Calculated properties

When a Cl atom (in Cl3Ti; bonded to Ti; one of 3 alike) of the adsorbed product of the step TiCl4 → TiCl3* + Cl* on bare (111)-oriented silver surface (at a coverage of 0.87/nm²) is calculated with PBEsol ΔSCF on r²SCAN+rVV10 geometries (remark: not checked against measurements; the product may have lower forms), the Cl 2p3/2 BE shift (after adding the work function of the surface without adsorbates, reference: Cl attached to Ti in TiCl4 vapor) is -2.67 eV. We ran r²SCAN ΔSCF on r²SCAN+rVV10 geometries on a Cl atom (bonded to Ti of the surface; Cl-surface Ti 2.31 Å; one of 2 alike) of reacted GeCl4 (split into Ge (on Si) and 4 × Cl (on Ti)) on bare TiSi2 (001) substrate (C54 phase) (at a coverage of 0.64/nm²) (remark: not checked against measurements; the thin slab distorts; the surface is metastable, as it has a lower form; other products may be lower) and found that its Cl 2p3/2 BE shift (after adding the work function of the surface without adsorbates, reference: Cl attached to Ge in GeCl4 vapor) is -4.50 eV, its Cl 2p3/2 BE shift, initial-state part (adsorbate-free surface WF added, reference: Cl bonded to Ge in gas-phase GeCl4) is -1.64 eV and its Cl 2p3/2 BE shift due to final-state effects, referenced to Cl bound to Ge in GeCl4 vapor (WF of the adsorbate-free surface added to the BE) is -2.86 eV. When a Cl atom (in C6H18Cl2GeSbSi2; bonded to Ge; accepting an H bond from O; one of 2 alike) of the adsorbed product of the step O-GeCl3* + Sb(SiMe3)3 → O-GeCl2(Sb(SiMe3)2)* + SiMe3Cl (earlier: GeCl4 binds at O-H and loses Cl as HCl) on silanol-terminated SiO2 (α-cristobalite, (101) face) with 4.9 single ≡Si–OH sites per nm² (at a coverage of 0.61/nm²) is calculated with PBEsol ΔSCF on r²SCAN+rVV10 geometries (remark: not checked against measurements; the product may have lower forms; less sure, as electrons probably drifted into a level that the hole pulls down), the Cl 2p3/2 core-electron binding energy shift (ΔCEBE) relative to Cl bound to Ge in an isolated GeCl4 molecule is -1.30 eV. We ran PBEsol ΔSCF on r²SCAN+rVV10 geometries on a Cl atom (in Cl3Si; bonded to Si; one of 2 alike) of the adsorbed product of the step SiCl4 → SiCl3* + Cl* on clean m-HfO2(-111) (at a coverage of 0.76/nm²) (remark: not checked against measurements; the product may have lower forms) and found that its Cl 2p3/2 core-electron binding energy shift (ΔCEBE) relative to Cl bound to Si in an isolated SiCl4 molecule is -1.11 eV. When a Cl atom (in Cl5Si2; bonded to Si; one of 5 alike) of the adsorbed product of the step O-H* + Si2Cl6 → O-Si(SiCl3)Cl2* + HCl (SiCl3 = trichlorosilyl) on TiN(111) covered by 2/3 ML O + 1/3 ML OH, both on the N sites that continue the bulk lattice (at a coverage of 1.08/nm²) is calculated with r²SCAN ΔSCF on r²SCAN+rVV10 geometries (remark: not checked against measurements; an idealized termination; the product may have lower forms; the hole is probably overscreened in this small cell; a charge-transfer final state, so the main line may lie higher), the Cl 2p3/2 BE shift (after adding the work function of the surface without adsorbates, reference: Cl attached to Si in Si2Cl6 vapor) is -2.35 eV and the Cl 2p3/2 BE shift due to final-state effects, referenced to Cl bound to Si in Si2Cl6 vapor (WF of the adsorbate-free surface added to the BE) is -1.20 eV. We ran HSE06 ΔSCF on r²SCAN+rVV10 geometries on a Cl atom (in Cl2Hf; bonded to Hf; one of 2 alike) of the adsorbed product of the step O-H* + O-HfCl3* → (O)2HfCl2* + HCl (earlier: HfCl4 binds at O-H and loses Cl as HCl) on hydroxylated α-Al2O3(0001), with 15.3 bridging OH per nm² (coverage 0.73 per nm²) (remark: not checked against measurements; the product may have lower forms) and found that its Cl 2p3/2 core-electron binding energy shift (ΔCEBE) relative to Cl bound to Hf in an isolated HfCl4 molecule is -3.48 eV. We ran PBEsol ΔSCF on r²SCAN+rVV10 geometries on a Cl atom (bonded to Si, and to W of the surface; one of 4 alike) of intact adsorbed Si2Cl6 on bare (110)-oriented tungsten surface (at a coverage of 0.88/nm²) (remark: not checked against measurements; at best metastable, as a reacted form is lower) and found that its Cl 2p3/2 BE shift (after adding the work function of the surface without adsorbates, reference: Cl attached to Si in Si2Cl6 vapor) is -1.11 eV. We ran HSE06 ΔSCF on r²SCAN+rVV10 geometries on a Cl atom (in AlCl2; bonded to Al) of the adsorbed product of the step O-H* + AlCl3 → O-AlCl2* + HCl on amorphous Ta2O5 with 4.7 OH per nm² (coverage 0.79 per nm²) (remark: not checked against measurements; one small patch, and a learned potential made the glass; the surface is metastable, as it has a lower form; the product may have lower forms) and found that its Cl 2p3/2 core-electron binding energy shift (ΔCEBE) relative to Cl bound to Al in an isolated AlCl3 molecule is -3.50 eV. We ran HSE06 ΔSCF on r²SCAN+rVV10 geometries on a Cl atom (in BCl2; bonded to B, and to Si of the surface) of reacted BCl3 (split into BCl2 (on C and Si) and Cl (on Si)) on bare 4H-SiC(11-20) (coverage 0.93 per nm²) (remark: not checked against measurements; other products may be lower) and found that its Cl 2p3/2 core-electron binding energy shift (ΔCEBE) relative to Cl bound to B in an isolated BCl3 molecule is -0.59 eV. We ran PBEsol ΔSCF on r²SCAN+rVV10 geometries on a Cl atom (in Cl3Si; bonded to Si; Cl-Si 2.09 Å; one of 2 alike) of the adsorbed product of the step N-H* + SiCl4 → N-SiCl3* + HCl on AlN(10-10) surface with every topmost Al capped by one NH2 and every topmost N by one H (at a coverage of 1.08/nm²) (remark: not checked against measurements; the product may have lower forms) and found that its Cl 2p3/2 core-electron binding energy shift (ΔCEBE) relative to Cl bound to Si in an isolated SiCl4 molecule is -3.61 eV. When a Cl atom (in Cl3Sn; bonded to Sn; accepting an H bond from O; one of 3 alike) of reacted SnCl4 (split into Cl3Sn (on Si) and Cl (on Si)) on Si(100)-(2×1), with one OH and one H on each dimer, and every OH on the same side of the row (coverage 0.85 per nm²) is calculated with HSE06 ΔSCF on r²SCAN+rVV10 geometries (remark: not checked against measurements; the surface is metastable, as it has a lower form; other products may be lower), the Cl 2p3/2 core-electron binding energy shift (ΔCEBE) relative to Cl bound to Sn in an isolated SnCl4 molecule is -2.88 eV.